Computed values

compound; symmetry; system; theory; remark; surface energy [J/m2]
orthorhombic BaI2; Pnma; (010) surface, 8.2 Å film; PET-OMAD-S+D3(BJ) (machine-learned potential); -; 0.4
rhombohedral Ti4C3N; R-3m, no. 166; (11-20) surface, 7.6 Å slab; DFT (PBE); -; 3.4
SrCo2As2; I4/mmm; (101) surface, 11.3 Å film; DFT (PBE); -; 0.9
Al2NP; P3m1; (11-20) surface, 5.2 Å film; PET-OMat-S (machine-learned potential); -; 0.7
FeB-type YNi; -; (010) surface, 4.1 Å slab; DFT (PBEsol); -; 1.4
cubic double perovskite Ba2YTaO6; -; (110) surface, 6.0 Å slab; DFT (PBE); doubtful: it includes the strain energy of another functional's geometry; 1.3
tetragonal TiVO4; I-4m2, no. 119; (100) surface, 3.8 Å slab; DFT (PBE); -; 0.4
rhombohedral AgAl; R-3m, no. 166; (11-20) surface, 7.3 Å slab; DFT (PBE); doubtful: it includes the strain energy of another functional's geometry; 0.8
rhombohedral Ca2P; R-3m, no. 166; (10-11) surface, 7.1 Å slab; PET-MAD-S 1.6 (machine-learned potential); -; 0.6
rhombohedral NaKCl2; R-3m, no. 166; (11-20) surface, 10.6 Å slab; DFT (PBE); -; 0.3
orthorhombic TiNbSi2; Immm, no. 71; (100) surface, 7.2 Å slab; PET-OMat-S (machine-learned potential); -; 1.8
tetragonal MoGeSi; I4mm, no. 107; (110) surface, 4.6 Å slab; vdW-DF-C09; doubtful: it includes the strain energy of another functional's geometry; 2.3